First-principles data

[GGA-PBE] B2NP [R3m]: mean electron effective mass = 0.41 electron masses
[PBE+D3] ordered InP0.75As0.25 [P3m1]: mean electron effective mass = 0.04 electron masses
[GGA-PBE] SnSi4 [Cm], +1% biaxial strain in the (010) plane, other dimensions held (remark: doubtful: the gap is so narrow that the bands may be inverted): mean electron effective mass = 0.25 electron masses
[r2SCAN meta-GGA] YAlGa2N4 [I-4], +1.6% uniaxial strain along [001], other dimensions held: mean electron effective mass = 0.26 electron masses
[GGA-PBE] Ta2O5 [Cmmm], -1% biaxial strain in the (100) plane (remark: doubtful): mean electron effective mass = 0.41 electron masses
[r2SCAN meta-GGA] InGaS3 [C2/m], +1% biaxial strain in the (001) plane, other dimensions held: mean electron effective mass = 0.15 electron masses
[GGA-PBEsol] ordered Mg0.4Zn0.6O [Cm], -1.2% biaxial strain in the (001) plane: mean electron effective mass = 0.24 electron masses
[GGA-PBEsol] W2MoS6, two-dimensional (2D) nanosheet, +2.4% uniaxial strain along a shortest lattice vector: mean electron effective mass = 0.37 electron masses
[r2SCAN+D4] Hg11Ga4P4Cl16 [C2/m], -1% uniaxial strain along [001]: mean electron effective mass = 0.65 electron masses
[GGA-PBEsol] ordered Cd0.2Zn0.8Se [I-4m2], -3% biaxial strain in the (100) plane, other dimensions held: mean electron effective mass = 0.09 electron masses
[vdW-DF-cx] Cs2PbGeI6 [Fm-3m], +2% biaxial strain in the (001) plane: mean electron effective mass = 0.13 electron masses
[GLLB-SC] Mg3ZnCd2S3Se3 [Cm], +3% uniaxial strain along [010], other dimensions held: mean electron effective mass = 0.21 electron masses
[r2SCAN meta-GGA] SiGeN2O [Cc]: mean electron effective mass = 0.42 electron masses
[DFT-LDA] Be2Zn3SeTe4 [Imm2]: mean electron effective mass = 0.38 electron masses
[LAK] TiO2 [C2/m], on the lattice of ZrO2 (remark: doubtful: a control may not isolate what it is meant to, or may not be quite as described): mean electron effective mass = 8.61 electron masses [lab value: unstrained TiO2 (anatase, I41/amd): electron mass = 1 m_e (approximate)]
[DFT-LDA] Rb2CaH2Cl2 [P4/mmm]: mean electron effective mass = 0.80 electron masses